First-principles data

formula & space group & method & lowest optical-branch frequency at the BZ center (negative for an imaginary mode) [cm⁻¹] & direction-averaged optical dielectric constant & directionally averaged long-wavelength refractive index \\
\hline
CuNa$_{3}$Cl$_{4}$ & I-42m & r2SCAN meta-GGA & 58.03 & 2.423 & 1.557 \\